DFT results

Sc3SeS2 (space group Immm), neutral Se vacancy, 30-atom cell, from the pure elements
functional: DFT-HSE06
remark: doubtful: it includes the strain energy of another functional's geometry
ΔE<sub>f</sub>: 3.57 eV

Ca2LaAlN (space group P4/mmm), neutral La-on-Ca antisite, 30-atom cell, from the pure elements
functional: SevenNet-l3i5 (machine-learned potential)
ΔE<sub>f</sub>: -0.40 eV